{"formula": "Nb3V2Ge", "sg": "Cmmm", "xc": "PET-MAD-S 1.6 (machine-learned potential)", "G_H [GPa]": 37.98, "Hill-averaged Young's modulus [GPa]": 105.4, "largest normal-mode wavenumber at the simulation cell's Brillouin-zone center [cm^-1]": 266.4, "V5Ge–Nb5Ge mixing energy (Cmmm endmembers as reference) [meV atom⁻¹]": 34.02, "Voigt-Reuss-Hill Poisson ratio ν_VRH": 0.387, "speed of sound (longitudinal, polycrystalline) [km/s]": 5.120}
{"formula": "Rb2CdBr4", "sg": "I4/mmm", "case": "keeping the Rb2CrBr4 lattice", "xc": "r²SCAN", "average nearest-neighbor distance [angstrom]": 2.865, "mean distance between the cadmium site and the 6 closest atoms [angstrom]": 2.695}
{"formula": "Be2GeTiP4", "sg": "I-4", "xc": "HSE06", "calculated direct gap E_g,dir [eV]": 1.819}
{"formula": "MgGaAlO4", "sg": "Imma", "xc": "r²SCAN", "calculated band gap E_g [eV]": 4.79}
{"formula": "Sr4IrRu", "sg": "P4/mmm", "xc": "GGA-PBEsol", "calculated band gap E_g [eV]": 0.00}
{"formula": "GaAlInB2N5", "sg": "Cm", "xc": "MACE-MPA-0 (machine-learned potential)", "E_f [eV per atom]": -0.54}
{"formula": "Ba3Ti2O6", "sg": "I4/mmm", "xc": "LDA", "DOS within ~0.4 eV of E_F [states/eV per atom]": 0.457}
{"formula": "In5AlAs3Bi3", "sg": "P3m1", "case": "-3% uniaxial strain along [11-20]", "xc": "N12", "volume per atom [Å^3/atom]": 31.9}